Computed values

| compound | case | method | remark | result |
|---|---|---|---|---|
| acid-base equilibrium [WOF₅]⁻ + H₂O ⇌ H⁺ + [WOF₅(OH)]²⁻ in water | - | r2SCAN-D4/SMD//B3LYP-D4 with no outer waters and a literature proton hydration energy | the same calculation in ωB97M-V/SMD missed its lab check; the method's mean absolute error on like measurements is 4.0 log units | −log₁₀ Ka (T = 25 °C) 12.1 |
| the aqueous equilibrium [BF(OH)3]⁻ ⇌ [BOF(OH)2]²⁻ + H⁺ | - | PBE0-D3(BJ)/SMD//B3LYP-D4 with 12 explicit outer waters | the same calculation in ωB97M-V/SMD missed its lab check; the method's mean absolute error on like measurements is 2.2 log units | −log₁₀ Ka (T = 25 °C) 16.1 |
| [TaF(OH)₄(H₂O)] = [TaF(OH)₅]⁻ + H⁺ in aqueous solution | - | ωB97M-V/SMD//B3LYP-D4 with 12 explicit outer waters | this method missed its lab check; the method's mean absolute error on like measurements is 1.6 log units | −log₁₀ Ka (T = 25 °C) 6.6; standard Gibbs free energy of reaction at 25 °C 37.8 kJ/mol |
| H⁺ release from aqueous [Hg(OH)(H₂O)₂]⁺ to form dissolved [Hg(OH)₂(H₂O)] | - | ωB97M-V/C-PCM//B3LYP-D4 with no outer waters and a literature proton hydration energy | the same calculation in ωB97M-V/SMD missed its lab check | −log₁₀ Ka (T = 25 °C) -6.7 |
| reaction [Ru(NH₃)₄(H₂O)₂]²⁺ ⇌ [Ru(NH₃)₄(OH)(H₂O)]⁺ + H⁺ in aqueous solution | - | LC-ωPBE-D3(BJ)/SMD//B3LYP-D4 with no outer waters and a literature proton hydration energy | the same calculation in ωB97M-V/SMD missed its lab check; the method's mean absolute error on like measurements is 4.1 log units | −log₁₀ Ka (T = 25 °C) 16.8 |
| the aqueous equilibrium [V(OH)2(H2O)4]⁺ ⇌ [V(OH)3(H2O)3] + H⁺ | - | r2SCAN-D4/SMD//B3LYP-D4 with 12 explicit outer waters | the same calculation in ωB97M-V/SMD missed its lab check; the method's mean absolute error on like measurements is 2.6 log units | −log₁₀ Ka (T = 25 °C) 4.4 |
| ionization equilibrium [MoO₃(H₃SiO₄)]⁻ ⇌ H⁺ + [MoO₃(H₂SiO₄)]²⁻ in water | ligand, in any protonation state: silicate | DLPNO-CCSD(T)/CBS//B3LYP-D4 plus ωB97M-V/SMD solvation with no outer waters and a literature proton hydration energy | the same calculation in ωB97M-V/SMD missed its lab check; the method's mean absolute error on like measurements is 4.4 log units | −log₁₀ Ka (T = 25 °C) 16.5 |
| the aqueous equilibrium [SiF4(OH)(H2O)]⁻ ⇌ [SiF4(OH)2]²⁻ + H⁺ | - | PBE0-D3(BJ)/SMD//B3LYP-D4 with 12 explicit outer waters | the same calculation in ωB97M-V/SMD missed its lab check; the method's mean absolute error on like measurements is 2.2 log units | −log₁₀ Ka (T = 25 °C) 8.0 |